DFT results

Q: What does r²SCAN+rVV10 give for Ti$_2$GaN (0001) on holmium oxide (100)?
A: The minimum atom–atom distance between film and substrate is 1.99 Å and the interface dipole barrier is 1.13 eV.

Q: What does r²SCAN+rVV10 give for ScRh$_3$ (100) on TiPtGe (100)?
A: The minimum atom–atom distance between film and substrate is 2.46 Å and the interface dipole barrier is 0.38 eV.